Simulation summary

compound & space group & case & measured & functional & remark & result \\
\hline
Co$_{2}$Ru$_{2}$NbTi & Imm2 & under biaxial strain of +2.25% in the (010) plane & - & DFT (LDA) & - & mean density of states in a window of roughly ±0.2 eV centred on E$_{F}$ 1.281 states/eV per atom \\
silicon & C2/m & (010) biaxial strain, ε$_{∥}$ = +3.6%, ε$_{⊥}$ = 0 & unstrained Si (phase not stated): electron mass = 0.19 m_e (smallest effective mass) & rMS-RPBEl & doubtful: the k-points may have missed a band edge, or a crossing of bands & CBM effective mass 0.33 m_e \\
RuV$_{7}$ & I4/mmm & - & - & DFT-PBEsol & - & mean density of states in a window of roughly ±0.2 eV centred on E$_{F}$ 1.080 states/eV per atom \\
SnPb$_{2}$SrTe$_{3}$S & Pm & -2% uniaxial deformation along [100] & - & DFT-HSE06 & - & theoretical bandgap energy 1.03 eV \\
ordered Sr$_{0.5}$Ca$_{0.5}$Se$_{2}$ & P4/nbm & at the lattice parameters of SrCaTe$_{4}$ & - & TASK & - & onset of the high-absorption region (α ≥ 10/μm) 4.154 eV; reflectivity at 589 nm 15.06 %; 589 nm refractive index 2.268; extinction coefficient κ (λ = 589 nm) 0.000; 193 nm refractive index 2.695; extinction coefficient κ (λ = 193 nm) 1.419 \\
WTa$_{3}$O$_{8}$ & I4/mmm & - & - & DFT-r2SCAN & - & ρ$_{calc}$ 11.66 g/cm^3; avg. NN distance r$_{NN}$ 2.133 Å; lattice parameter along the a axis 4.962 Å; c-axis lattice parameter 9.882 Å; average W-site bond length (8 nearest neighbors) 2.182 Å \\
Ag$_{3}$RhSr$_{4}$ & R$\bar{3}$m & at the lattice parameters of Ca$_{4}$RhAg$_{3}$ & - & vdW-DF-C09 & - & mean density of states in a window of roughly ±0.2 eV centred on E$_{F}$ 0.484 states/eV per atom \\
MnNi14Sn & P4/mmm & - & - & MACE-MPA-0 (machine-learned potential) & - & C44 114.6 GPa; ν (Hill average) 0.308; longitudinal wave speed c$_{L}$ in a polycrystal 5.776 km s⁻¹; transverse acoustic velocity v$_{T}$ in polycrystalline form 3.044 km s⁻¹; Debye temperature (elastic) 448.3 K \\
Cu$_{2}$NiTa & Pmmn & - & - & EAM (force field) & - & mean atomic volume 12.5 Å3/atom \\
TaCa$_{5}$Sb$_{3}$O$_{15}$ & P3m1 & - & - & MACE-MPA-0 (machine-learned potential) & - & heat of formation -2.44 eV per atom \\
C2H6Se6 & P21/c & at 4 GPa & - & HSE06+D3(BJ) & - & mean atomic volume 13.9 Å3/atom \\
B-type yttrium oxide & - & under biaxial strain of +4.5% in the (010) plane & unstrained Y2O3 (Ia-3): band gap = 5.6 eV (approximate value) & TPSS & - & theoretical bandgap energy 3.93 eV \\